1. CsPdPtS$_{3}$ (C2/m, #12): r2SCAN+rVV10 magnetic moment 0.00 Bohr magnetons per atom
2. Zn(OH)2 (P212121): r2SCAN meta-GGA magnetic moment 0.00 Bohr magnetons per atom
3. Y3Cu4Si4 (Immm): r2SCAN meta-GGA magnetic moment 0.00 Bohr magnetons per atom
4. Ga$_{5}$Ge$_{3}$Te$_{4}$ (Pmn2$_{1}$, #31): r2SCAN+rVV10 magnetic moment 0.00 Bohr magnetons per atom
5. LiRh$_{3}$Y$_{2}$ (R$\bar{3}$m, #166): r2SCAN meta-GGA magnetic moment 0.00 Bohr magnetons per atom
6. BLaN$_{2}$ (R$\bar{3}$c, #167): r2SCAN meta-GGA magnetic moment 0.00 Bohr magnetons per atom
7. ordered Zr$_{0.5}$Ti$_{0.5}$Te$_{2}$ (P2/m, #10): r2SCAN+rVV10 magnetic moment 0.00 Bohr magnetons per atom
8. As$_{2}$K$_{2}$Pd (Cmcm, #63): r2SCAN+rVV10 magnetic moment 0.00 Bohr magnetons per atom
9. AlRuU (P$\bar{6}$2m, #189): DFT (PBE) magnetic moment 0.58 Bohr magnetons per atom
10. SSeSi (I2$_{1}$2$_{1}$2$_{1}$, #24): r2SCAN+rVV10 magnetic moment 0.00 Bohr magnetons per atom
11. Ge$_{2}$SiZr$_{5}$ (Cmcm, #63): r2SCAN meta-GGA magnetic moment 0.00 Bohr magnetons per atom
12. Al$_{3}$Ge$_{3}$Ti$_{10}$ (P$\bar{6}$2m, #189): r2SCAN meta-GGA magnetic moment 0.00 Bohr magnetons per atom
13. L21 HfInPd$_{2}$: r2SCAN meta-GGA magnetic moment 0.00 Bohr magnetons per atom
14. AlClO (Pmmn, #59): r2SCAN meta-GGA magnetic moment 0.00 Bohr magnetons per atom
15. PdPt$_{3}$S$_{4}$ (P4$_{2}$/m, #84): r2SCAN+rVV10 magnetic moment 0.00 Bohr magnetons per atom
16. Au$_{2}$K$_{2}$Te$_{4}$Zr (C2/m, #12): r2SCAN+rVV10 magnetic moment 0.00 Bohr magnetons per atom
17. Ba2Sr2Cu13 (R-3m): DFT (PBE) magnetic moment 0.00 Bohr magnetons per atom
18. P$_{2}$Rh$_{3}$ (P$\bar{4}$m2, #115): r2SCAN meta-GGA magnetic moment 0.00 Bohr magnetons per atom
19. Al$_{27}$Mn$_{10}$Pb$_{5}$Ti$_{5}$ (P4mm, #99): r2SCAN meta-GGA (remark: the magnetic order is undecided) magnetic moment 0.12 Bohr magnetons per atom
20. Hg3Te2IBr (C2/m): r2SCAN+rVV10 magnetic moment 0.00 Bohr magnetons per atom
21. HfPt$_{2}$Y (Pmmn, #59): r2SCAN+rVV10 magnetic moment 0.00 Bohr magnetons per atom
22. Tl2EuSb2 (P-3m1, trigonal): r2SCAN meta-GGA (remark: the magnetic order is undecided) magnetic moment 1.41 Bohr magnetons per atom
23. PtO (P42/mmc): r2SCAN+rVV10 magnetic moment 0.00 Bohr magnetons per atom
24. CoTaTe$_{2}$ (P2$_{1}$/c, #14): r2SCAN+rVV10 magnetic moment 0.00 Bohr magnetons per atom